Simulation summary

F + Ar system (two neutral atoms in free space), best candidate found for the electronic ground state by scalar-relativistic r²SCAN => highest occupied orbital energy (0.8 Å apart) -2.75 eV, highest occupied orbital energy (0.9 Å apart) -2.60 eV, highest occupied orbital energy (1 Å apart) -2.50 eV, highest occupied orbital energy (1.1 Å apart) -2.47 eV, highest occupied orbital energy (1.2 Å apart) -2.60 eV, highest occupied orbital energy (1.3 Å apart) -3.14 eV
amorphous Ga-Zn-O with Ga:Zn = 1:2, O atom (bonded to 2 Ga and 2 Zn; 3.05 Å from the defect) at interstitial H (charge -1; as a hydroxyl; nearest metals Ga at 2.3 Å, Zn at 2.4 Å, Ga at 2.7 Å, Ga at 2.8 Å and Zn at 2.9 Å) by HSE06 on r²SCAN geometries (remark: such values missed their lab check; a learned potential made the glass; metals trap two of the electrons, and in HSE06 such forms are almost never as stable as charge +1; the sign means little, as η is near 1) => quadrupole coupling C_Q of ¹⁷O 3.86 MHz
MoN (Pnma), H migration by the interstitial mechanism by RPBE on rescaled r²SCAN geometries (remark: not checked against measurements) => migration barrier for diffusion in three dimensions (without zero-point energy) 0.81 eV, migration barrier for diffusion in three dimensions (with zero-point energy from r2SCAN) 0.79 eV
tetragonal Sn5Na (No. 113), after r2SCAN structural relaxation by r²SCAN+SOC => product ρλ of resistivity and mean free path (constant mean free path, along a) 21.5 ×10⁻¹⁶ Ω m², product ρλ of resistivity and mean free path (constant mean free path, along c) 326 ×10⁻¹⁶ Ω m², product ρλ of resistivity and mean free path (constant mean free path, from the conductivity's mean over directions) 31.3 ×10⁻¹⁶ Ω m²
dissociation step *CC(O)CC(C)O → *CC(C)O + *CCO on the (321) facet of Mo by r²SCAN+rVV10//rev-vdW-DF2 (remark: the same calculation in rev-vdW-DF2 missed its lab check) => activation barrier from the adsorbed reactant 1.20 eV
amorphous Al2O3 on β-Ga2O3(-201), O atom (bonded to 3 Ga at 1.78 to 1.94 Å; 2.9 Å from the defect's centre; 1.3 Å into the β-Ga2O3 from the interface) at an O vacancy with added F (charge +1; 1.1 Å into the β-Ga2O3 from the interface) in a stack by r²SCAN ΔSCF on HSE06 geometries (remark: atoms' shifts narrowly missed their lab check; one small model of the interface; the glass has partly ordered) => core-level O 1s binding-energy shift (relative to the mean line inside the β-Ga2O3 without the defect) 0.51 eV
gas-phase dissociative electron attachment e⁻ + SiF2(OMe) → SiF(OMe)⁻ + F by ωB97M-V//ωB97X-D3(BJ) (remark: not checked against measurements) => thermochemical threshold energy at 0 K 4.41 eV
perovskite SrZrO3 with 2 Ba for Sr in 8 formula units, one quasi-random cell, stress-free, space group P21/m by r²SCAN+rVV10 (remark: not checked against measurements) => share of O in the valence band edge 0.96, share of Zr in the conduction band edge 0.85, share of O in the conduction band edge 0.07, share of Sr in the conduction band edge 0.06
Pb2ZrTiO6 (R3m), interstitial Ru by DD-RSH-CAM (remark: this charge state isn't settled) => distance from the Ru atom to its nearest neighbour, O (charge +6) 1.86 Å, distance from the Ru atom to its nearest neighbour, O (charge +5) 1.89 Å, distance from the Ru atom to its nearest neighbour, O (charge +4) 1.90 Å, distance from the Ru atom to its nearest neighbour, O (charge +3) 2.01 Å, distance from the Ru atom to its nearest neighbour, O (charge +2) 2.09 Å, distance from the Ru atom to its nearest neighbour, O (charge +1) 2.11 Å
B–F bond scission of BF* to B* + F* over Ir(211) by rev-vdW-DF2 (remark: this method missed its lab check; the barrier may be too low, as DFT didn't follow the whole path) => activation barrier from the adsorbed reactant 1.66 eV
α-cristobalite SiO2(101) surface with 4.9 single silanol groups per nm², Si atom (in C4H11NSi; bonded to N and 2 C, and to O of the surface) of the adsorbed product of the step O-SiMe2(NMe2)* + H → O-SiMe2(NMeCH2)* + H2 (earlier: SiMe2(NMe2)2 binds at O-H and loses NMe2 as HNMe2), θ = 0.61 nm⁻² by HSE06 ΔSCF on r²SCAN+rVV10 geometries (remark: its lab check passed, but had no case like this; the product may have lower forms) => core-level Si 2p3/2 binding energy (from the vacuum level of the adsorbate-free surface, calibrated to one measured line) 107.07 eV, core-level Si 2p3/2 binding-energy shift (relative to the substrate's own line) -1.62 eV
He + I system (two neutral atoms in free space), lowest-energy state found, classical scattering from the repulsive branch, as a function of c.m. collision energy by scalar-relativistic Hartree-Fock (remark: not checked against measurements) => momentum-transfer cross section (at 100 eV) 1.93 Å², momentum-transfer cross section (at 300 eV) 0.965 Å², momentum-transfer cross section (at 1000 eV) 0.379 Å², momentum-transfer cross section (at 3000 eV) 0.141 Å²
anatase polymorph of TiO2 with 1 Be and 1 W incorporated substitutionally at Ti sites for every 8 formula units, minimum-energy configuration among those examined, symmetry P1, at zero applied stress, ideal anatase axes ordered a ≤ b by PBEsol (remark: not checked against measurements; includes local shifts around the defects) => mean polar displacement of Ti along a 0.007 Å, mean polar displacement of Ti along b 0.021 Å, mean polar displacement of Ti along c 0.031 Å
alpha-alumina (No. 167), Cl_O–H_i, C1 geometry, q = +2 by PBEsol at r²SCAN's lattice => bond length H-O (at the defect) 1.009 Å, distance H···O (to the nearest acceptor that the defect's H faces) 1.677 Å
wurtzite Al0.67Sc0.33N with 8.33% B on the cation sublattice, (0001) film under 0% biaxial strain, one quasirandom Al28Sc16B4N48 supercell, lowest of the unconstrained polarization-reversal paths found, 48 f.u. reversed by r²SCAN+rVV10 => volume per cation site (at the transition state) 22.68 Å³, c/a ratio (at the transition state) 1.533, calculated band gap (at the transition state) 2.84 eV
Al (Fm-3m), P on Al's site at the coherent twin boundary on (111) by RPBE on rescaled r²SCAN geometries (VASP) (remark: not checked against measurements; a lower structure may be missing) => segregation energy (on the site nearest the fault plane, negative if bound) -0.052 eV
gas-phase release of a singly charged oxygen cation from AsO2F⁺ to form AsOF by ωB97M-V//ωB97X-D3(BJ) (remark: not checked against measurements) => dissociation energy at 0 K 4.03 eV
bare Ru(0001) surface, tricarbonyl(trimethylenemethane)ruthenium adsorbed on a full inhibitor layer of pyridine (bound by pyridine → pyridine*; 2.5 per nm²), 1.57 nm² supercell, gas pressure 10 Pa by transition-state theory on r²SCAN+rVV10 (remark: not checked against measurements; with estimated vibrations) => log10 of the equilibrium fractional coverage by the intact molecule, ignoring reactions (250 °C) -8.0
reaction SiCl4* → SiCl3* + Cl* on Si-terminated tetragonal MoSi2(112) precovered with 3.2 CH per nm², cell cross-section 1.24 nm^2 by harmonic transition-state theory on RPBE//rev-vdW-DF2 (remark: the saddle is mainly another motion than the bond's breaking) => log10 of the backward rate constant in s⁻¹ (300 °C, per site at unit coverages) -7.5, log10 of the reaction probability per collision from the gas (300 °C, if the layer doesn't block it) -11.0
WCl6 adsorbed on amorphous HfO2 with 6.7 OH per nm², coverage 0.84 per nm², reacted: split into WCl5 (on Hf and O) and Cl (on Hf), 1 W-Cl bond opened by ωB97M-V//r²SCAN+rVV10 (remark: not checked against measurements; one small patch, and a learned potential made the glass; other products may be lower) => reactive adsorption energy from the gas (negative if exothermic) -3.18 eV
He + Te system (two neutral atoms in free space), lowest state found, referenced to the free atoms by scalar-relativistic MP2 (remark: not checked against measurements) => interaction energy (0.8 Å apart) 57.48 eV, interaction energy (0.9 Å apart) 35.66 eV, interaction energy (1 Å apart) 22.23 eV, interaction energy (1.1 Å apart) 14.01 eV, interaction energy (1.2 Å apart) 8.999 eV, interaction energy (1.3 Å apart) 5.957 eV
amorphous form of InGaZnO4, In atom (bonded to 5 O; to 6 O without the defect; 3.43 Å from the defect) at interstitial H (charge -1; as H on metal; nearest metals In at 1.7 Å, Ga at 1.9 Å, Ga at 2.9 Å, In at 3.4 Å and In at 3.5 Å) by HSE06 on r²SCAN geometries (remark: such values missed their lab check, which had only other elements; a learned potential made the glass; usually not the lowest form at this charge) => quadrupole coupling C_Q of ¹¹⁵In 245 MHz
the gas-phase ion-pair formation e⁻ + WSF → WF⁺ + S⁻ + e⁻ by r²SCAN-D4//ωB97X-D3(BJ) (remark: not checked against measurements) => thermochemical threshold energy at 0 K 11.75 eV
bare Rh(111), Ge atom (bonded to 3 Rh of the surface) of reacted GeCl4 (split into Ge (on Rh) and 4 × Cl (on Rh)), coverage 1.01 per nm² by r²SCAN ΔSCF on r²SCAN+rVV10 geometries (remark: not checked against measurements; a 3p hole stands in for the 3d one; other products may be lower) => core-level Ge 3d5/2 binding-energy shift (relative to Ge bonded to 4 Cl in gaseous GeCl4, after adding the adsorbate-free surface's work function) -5.83 eV, initial-state part of the Ge 3d5/2 shift (relative to Ge bonded to 4 Cl in gaseous GeCl4, after adding the adsorbate-free surface's work function) -2.54 eV, final-state (screening) part of the Ge 3d5/2 shift (relative to Ge bonded to 4 Cl in gaseous GeCl4, after adding the adsorbate-free surface's work function) -3.29 eV
AlH2(CH3CH(CH3)O) adsorbed on Al-terminated γ-TiAl(110) by r²SCAN+rVV10//rev-vdW-DF2 (remark: the same calculation in rev-vdW-DF2 missed its lab check on binding energies; some starts fell apart, so it may be short-lived; the slab's lower magnetic state isn't used) => harmonic free energy of adsorption at 10 Pa (200 °C) -1.24 eV, harmonic free energy of adsorption at 10 Pa (300 °C) -0.96 eV, harmonic free energy of adsorption at 10 Pa (400 °C) -0.67 eV
a-InGaZnO (In:Ga:Zn = 3:1:1), In atom (with a share of the trapped electrons; neighbours O at 2.16, 2.22, 2.25, 2.32 and 2.33 Å; nearest metal In at 2.88 Å; 1.8 Å from the defect) at an O vacancy (charge 0; the missing O was bonded to 3 In; nearest metals In at 1.7 Å, In at 1.8 Å, In at 2.2 Å, In at 3.2 Å and Ga at 3.6 Å) by r2SCAN (remark: such values missed their lab check, which had only other elements; a learned potential made the glass) => quadrupole coupling C_Q of ¹¹⁵In 175 MHz, field-gradient asymmetry η 0.81
an isolated pair of neutral Mn and Fe atoms, lowest electronic state found, head-on collision, by centre-of-mass energy by scalar-relativistic r²SCAN (remark: not checked against measurements) => distance of closest approach (at 1 eV) 1.709 Å, distance of closest approach (at 3 eV) 1.499 Å, distance of closest approach (at 10 eV) 1.282 Å, distance of closest approach (at 30 eV) 1.100 Å, distance of closest approach (at 100 eV) 0.891 Å, distance of closest approach (at 300 eV) 0.696 Å
wurtzite-structure AlN containing 16.7 at.% magnesium and 8.33 at.% tantalum relative to total cations, (0001) film under +1% biaxial strain, one quasirandom Al36Mg8Ta4N48 supercell, lowest of the unconstrained polarization-reversal paths found, 48 f.u. reversed by r2SCAN (remark: not checked against measurements) => switching barrier 74.9 meV per formula unit
gas-phase reaction Si(CH3)3(NHSi(CH3)3) + cyclo[OSiH2OSiH2] → Si(CH3)3(NHSiH2OSiH2OSi(CH3)3), second reactant: a molecular model of a siloxane ring of two Si; surface modeled: silica by transition-state theory with Eckart tunneling on ωB97M-V//ωB97X-D3(BJ) (remark: not checked against measurements) => log10 of the rate constant in cm³ molecule⁻¹ s⁻¹ (100 °C, high-pressure limit) -22.8, log10 of the rate constant in cm³ molecule⁻¹ s⁻¹ (200 °C, high-pressure limit) -21.5, log10 of the rate constant in cm³ molecule⁻¹ s⁻¹ (300 °C, high-pressure limit) -20.6, log10 of the rate constant in cm³ molecule⁻¹ s⁻¹ (400 °C, high-pressure limit) -20.0
a free-standing (112) film of 8 cation layers cut from tetragonal (P42/nmc) ZrO2, indexed on a 3.6 × 3.6 × 5.2 Å cell, at -1.5% biaxial strain, bare by r²SCAN+rVV10 (remark: not checked against measurements; the k-mesh can miss a band edge) => ionisation energy (mean of both faces) 6.08 eV, electron affinity (mean of both faces) 2.40 eV, calculated band gap (counting any surface states) 3.67 eV
CH2CHOH adsorbed on W(110) by detailed balance with unit sticking on RPBE//rev-vdW-DF2 (remark: the same calculation in rev-vdW-DF2 missed its lab check on binding energies) => log10 of the desorption rate constant in s⁻¹ (200 °C) 7.8, log10 of the desorption rate constant in s⁻¹ (300 °C) 9.6, log10 of the desorption rate constant in s⁻¹ (400 °C) 10.8
N on O's site in amorphous In-Ga-Zn oxide (In:Ga:Zn = 1:2:1), at an O site originally bonded to Zn at 1.93 Å, Zn at 1.94 Å, Zn at 2.01 Å, Ga at 2.02 Å, Fermi level at the conduction band minimum, against ½N2 and ½O2 by r2SCAN (remark: a learned potential made the glass; not checked against measurements, and a related check on crystals missed; a single hole may be bound too weakly; one site in one model) => formation energy (charge 0) 4.82 eV